[HSE06 on r2SCAN+rVV10 geometries] a 4-layer stack of WSe2 in AbA BcB CaC AbA stacking, sites lettered from the bottom, anions in capitals (remark: not checked against measurements): mean electrostatic potential at layer 2's atoms minus layer 1's (from the bottom) = -36.8 mV, mean electrostatic potential at layer 3's atoms minus layer 2's (from the bottom) = -45.4 mV, mean electrostatic potential at layer 4's atoms minus layer 3's (from the bottom) = -51.7 mV
[optB86b-vdW] 4-layer stack of BN in Ab Ca Ab Ba stacking, stacking order: bottom → top, anions: uppercase (remark: not checked against measurements): mean electrostatic potential at layer 2's atoms minus layer 1's (from the bottom) = -112.6 mV, mean electrostatic potential at layer 3's atoms minus layer 2's (from the bottom) = 138.4 mV, mean electrostatic potential at layer 4's atoms minus layer 3's (from the bottom) = -19.0 mV